DFT results

gaseous B2Cl4⁺, doublet, cation of: diboron tetrachloride | ωB97X-D3(BJ) | B-Cl bond length 1.677 Å | B-B distance 1.909 Å
non-crystalline HfO2 carrying 6.7 fluorine atoms per nm² of surface, Cl atom (in ClMoO2; bonded to Mo) of reacted MoO2Cl2 (split into ClMoO2 (on Hf and O) and Cl (on Hf)), adsorbate coverage of 0.84 per nm² | HSE06 ΔSCF on r2SCAN+rVV10 geometries (remark: not checked against measurements; one small patch, and a learned potential made the glass; the surface is metastable, as it has a lower form; other products may be lower) | core-level Cl 2p3/2 binding-energy shift (relative to Cl bonded to Mo in gaseous MoO2Cl2) -1.12 eV
interstitial hydrogen in low-density amorphous InGaZnO4 (5.24 g/cm³), realization no. 6 of the 168-atom cell, electron chemical potential at the CBM, atomic reference ½H2 | r²SCAN (remark: a learned potential made the glass; the activation energy is too high, to judge by measurements) | lowest formation energy plus long-range migration barrier (charge +1) 0.37 eV
clean p(2×2)-reconstructed Si(100) surface with asymmetric dimers, band of the symmetric Si-C stretch of CH3 bonded to Si (one mode per cell) at the reacting site after the step SiMe3Cl → SiMe3* + Cl*, cell covering 1.2 square nanometres | GGA-PBEsol (remark: not checked against measurements; the product may have lower forms) | infrared intensity (per cell, field normal to the surface) 2.6 km/mol
compressively strained SiO2/Si(001) (1.5% biaxial), Si dangling bond (backed by three Si, a centre of the Pb family) (charge 0; spin moment 1 μB; 0.9 Å into the Si from the interface; nearest its centre are Si at 0.0 Å, Si at 2.3 Å and Si at 2.3 Å) in a stack | PBEsol on HSE06 geometries (remark: atoms' shifts narrowly missed their lab check; one small model of the interface) | initial-state Si 2p binding-energy shift caused by the defect (one atom 3.6 Å from the defect's centre) -0.01 eV | initial-state Si 2p binding-energy shift caused by the defect (one atom 3.7 Å from the defect's centre) -0.02 eV | initial-state Si 2p binding-energy shift caused by the defect (mean over 2 atoms 3.8 Å from the defect's centre, the lower in value of 2 sorts there) -0.01 eV | initial-state Si 2p binding-energy shift caused by the defect (one atom 3.8 Å from the defect's centre, the higher in value of 2 sorts there) 0.06 eV | initial-state Si 2p binding-energy shift caused by the defect (one atom 3.9 Å from the defect's centre) -0.01 eV | initial-state O 1s binding-energy shift caused by the defect (one atom 3.9 Å from the defect's centre) -0.02 eV
SiMe3(NMe2) adsorbed on α-cristobalite SiO2(101) with 4.9 single silanols per nm², coverage 0.61 per nm², intact | CCSD(T)-corrected RPA+rSE//r2SCAN+rVV10 (remark: not checked against measurements) | adsorption energy (negative if bound) -0.88 eV
adsorbate-free anatase TiO2(101), ordered monolayer of the phosphonic acid C11H25O4P (R-PO(OH)2 → RPO3H* + H*, R = 11-hydroxyundecyl, H* on a surface anion), surface density 3.45 molecules per nm², 2 in each cell | rev-vdW-DF2 | number of gauche bonds in the tails 0 per cell | mean number of bonds to the surface 1.5 per molecule | mean bond length from the molecule's O to the surface's Ti 2.00 Å
reaction Ni(CO)4* → Ni(CO)3* + CO* on Al/Ni-terminated NiAl(110) precovered with 4.3 CO per nm², 0.94 nm² of surface per periodic cell | optB88-vdW//rev-vdW-DF2 (remark: the same calculation in rev-vdW-DF2 missed its lab check on clean surfaces' barriers; any barrier to entering the layer is left out) | energy of the transition state relative to the gas-phase reactant -0.39 eV
trigonal LiNbO3, La incorporated on the Li sublattice | DD-RSH-CAM (remark: the carriers may be the host's own; a charge may not be stable) | emission width at 300 K (electron capture at charge +3) 0.84 eV
Ir (space group Fm-3m), Fe on Ir's site at the top of the slip by 1/6[11-2] on (111) | PBEsol on r2SCAN geometries (remark: not checked against measurements) | segregation energy (on the site nearest the fault plane, negative if bound) -0.059 eV
bilayer-stepped 4H-SiC(000-1), otherwise H-saturated, reaction SiHCl3(g) → SiHCl2* + Cl* (dissociative adsorption; SiHCl2 goes to the C atom and Cl to the Si atom) at an atom of a step's edge and a top atom bonded to it (bare Si and bare C), cell cross-section 2.62 nm² parallel to the surface | r2SCAN+rVV10 (remark: this method missed its lab check on barriers) | activation barrier (from the adsorbed state) 0.01 eV | transition-state energy (relative to the separated reactants) -0.46 eV | reverse barrier 2.92 eV | overall barrier (largest rise from any state to a later one) 0.01 eV
one Mo adatom on Mo(110) with substitutional Ge at x = 0.25 in the first atomic layer | transition-state theory on RPBE with r2SCAN+rVV10's prefactor (remark: not checked against measurements; the added element's arrangement is assumed) | rate per path of hopping in the easiest direction (25 °C) 0.0079 s⁻¹ | rate per path of hopping in the easiest direction (100 °C) 6.1 s⁻¹ | rate per path of hopping in the easiest direction (250 °C) 12000 s⁻¹ | rate per path of hopping in the easiest direction (400 °C) 790000 s⁻¹